DFT results

[DD-RSH-CAM] zinc-blende GeSi, substitutional Ir impurity at the Ge site (Ir_Ge): transition level above valence band (+1/0) = 0.53 eV, transition level below conduction band (+1/0) = 0.48 eV, transition level above valence band (0/-1) = 0.74 eV, transition level below conduction band (0/-1) = 0.27 eV
[r2SCAN+rVV10 with HSE06 band edges] R-3m TlBiS2(0001) on Fm-3m Rb2PtCl6(111) (remark: this method missed its lab check): conduction offset (film less substrate) = -0.13 eV
[r2SCAN+rVV10 shifted to the HSE06 gap] C16H20N2O8 (space group P-1): efficiency of an ideal solar cell 0.5 μm thick by direct absorption = 5.4 %
[r2SCAN with HSE06 band edges] LaSb3O9 (space group Cmcm), substitutional W impurity at the Sb site (W_Sb), site 8f at 0 0.38 0.59, in the growth that favours it most (remark: further charges may be stable): formation energy with Fermi level in mid gap = -0.43 eV
[r2SCAN+rVV10] CsAcHgS3 (space group P21/m): field gradient Vzz (Hg) = -16.3 ×10²¹ V/m², field gradient's asymmetry (Hg) = 0.54
[DFT-r2SCAN] Ba2LaRh9 (space group R-3m): energy above hull = 49 meV/atom
[r2SCAN+rVV10] Co2AlSi2(0001) [P-3m1]/Si(111) [Fd-3m]: interface dipole = 0.70 eV
[DFT-r2SCAN] Y2CoZn (space group P21/m): Neel temperature = 183 K, mean field temperature = 217 K, Curie Weiss temperature = -126 K, magnon bandwidth = 141 meV, fastest magnon speed = 65 km/s, slowest magnon speed = 36 km/s
[r2SCAN + SOC] Zr3Fe3GaGe2 (space group P-62m): orbital moments (spins along a, Ga) = -0.003 μB, orbital moments (spins along [120], Zr) = -0.008 μB, orbital moments (spins along [120], Ga) = -0.003 μB
[DFT-HSE06] K6I2Br3 (space group C2/m): calculated least direct gap = 0.89 eV, calculated band gap with spin-orbit coupling = 0.60 eV
[DFT-r2SCAN] BaBiAsO6 (space group P312): rms displacement along one axis at 298 K (Ba) = 0.096 Å, rms displacement along one axis at 298 K (Bi) = 0.074 Å, rms displacement along one axis at 298 K (As) = 0.074 Å, rms displacement along one axis at 298 K (O) = 0.097 Å
[r2SCAN+rVV10 with HSE06 band edges] film of MgF2(100) [P42/mnm] on PbSe(100) [Fm-3m] (remark: this method missed its lab check): conduction offset (film less substrate) = 2.50 eV
[DFT-HSE06] Sm(OH)2Cl (space group Pnma), holes: Seebeck coefficient at 600 K (doping 1e+18 per cm³) = 707 μV/K, Seebeck coefficient at 600 K (doping 1e+19 per cm³) = 509 μV/K, Seebeck coefficient at 600 K (doping 1e+20 per cm³) = 314 μV/K, Seebeck coefficient at 600 K (doping 1e+21 per cm³) = 142 μV/K
[DFT-HSE06] Ba3LuPd2O9 (space group P63/mmc): sizes of the largest moments within atomic spheres (O) = 0.16 μB, sizes of the largest moments within atomic spheres (Pd) = 0.13 μB
[DFT-r2SCAN] Ca2La2N3 (space group C2/m): net moment = 0.00 μB/atom
[DFT-r2SCAN] Ba5Si2Bi (space group I4/mcm): energy above hull = 0.0 meV/atom, cohesive energy = 3.43 eV/atom, density = 4.97 g/cm³, formation energy with spin-orbit coupling = -0.702 eV/atom
[HSE06 + SOC] GeAsSe (space group C2/m), holes: Seebeck coefficient at 300 K (doping 1e+18 per cm³) = 507 μV/K, Seebeck coefficient at 300 K (doping 1e+19 per cm³) = 310 μV/K, Seebeck coefficient at 300 K (doping 1e+20 per cm³) = 132 μV/K, Seebeck coefficient at 300 K (doping 1e+21 per cm³) = 39 μV/K
[DFT-r2SCAN] Zr3Ir2Au3 (space group P-62m), 193Ir Mössbauer parameters: quadrupole splitting (Ir) = 3.92 mm/s, field gradient Vzz (Ir) = 25.4 ×10²¹ V/m², field gradient's asymmetry (Ir) = 0.00
[DFT-r2SCAN] CaOs2P2 (space group I4/mmm), 189Os Mössbauer spectrum: quadrupole coupling (Os) = 8.70 mm/s, field gradient Vzz (Os) = 12.2 ×10²¹ V/m², field gradient's asymmetry (Os) = 0.00
[DFT-r2SCAN] Yb2MnH6 (space group Fm-3m): mean Bader basin volume (Yb) = 14.4 Å³, mean Bader basin volume (Mn) = 10.9 Å³, mean Bader basin volume (H) = 7.0 Å³
[r2SCAN with HSE06 band edges] BaTi2F10 (space group C2/c), substitutional Y impurity at the Ba site (Y_Ba), in the growth that favours it most (remark: further charges may be stable): formation energy with Fermi level in mid gap = -0.60 eV
[DFT-r2SCAN] AlGeP (space group P3m1) (remark: signs depend on the cell's orientation): electrons' part of the Pockels coefficient (r22) = -0.25 pm/V
[DFT-r2SCAN] Sr2Pt4Zn5 (space group Fmmm): field gradient Vzz (Pt) = -8.54 ×10²¹ V/m², field gradient's asymmetry (Pt) = 0.64
[HSE06 + SOC] BiSb3Te6 (space group R3m): undoped Seebeck coefficient (900 K) = 52 μV/K
[DFT-r2SCAN] CrGeOS (space group P1): calculated least direct gap = 0.88 eV
[r2SCAN + SOC] Mo5CrSi2 (space group P-4m2): orbital moments (spins along c, Cr) = 0.008 μB, orbital moments (spins along a, Cr) = 0.000 μB
[DFT-r2SCAN] LaOsGeSi (space group P21/m), 189Os Mössbauer parameters: isomer shift against a source of ¹⁸⁹Ir (Os) = 0.04 mm/s, quadrupole coupling (Os) = -7.48 mm/s, field gradient Vzz (Os) = -10.5 ×10²¹ V/m², field gradient's asymmetry (Os) = 0.62
[DD-RSH-CAM] monoclinic Sr2ScSbO6, vacant Sb site (Va_Sb) (remark: further charges may be stable): transition level above valence band (-1/-5) = 3.29 eV, transition level below conduction band (-1/-5) = 4.05 eV
[r2SCAN+U] La7AgMn8O23 (space group Pm): volume = 12.3 Å³/atom
[r2SCAN+rVV10 with HSE06 band edges] film of Cu2HgSiTe4(110) [I-42m] on Sb2TeSe2(0001) [R3m] (remark: this method missed its lab check): conduction offset (film less substrate) = 0.62 eV
[DFT-r2SCAN] SrAu4In (space group F-43m): field gradient Vzz (Au) = -23.0 ×10²¹ V/m², field gradient's asymmetry (Au) = 0.00, quadrupole coupling size (Au) = 305 MHz, highest NQR line (Au) = 152 MHz
[DFT-r2SCAN] FeNi2Ir (space group Pmmn): field gradient Vzz (Ir) = -5.16 ×10²¹ V/m², field gradient's asymmetry (Ir) = 0.27, quadrupole coupling size (Ir) = 102 MHz, highest NQR line (Ir) = 51.6 MHz